Simulation summary

r²SCAN gives CsBaPS4 in Pnma, orthorhombic a density ρ of 3.47 g/cc, a decomposition energy ΔEd (compound minus competing phases) of -43 meV per atom and a cohesive energy per atom of 3.99 eV/atom.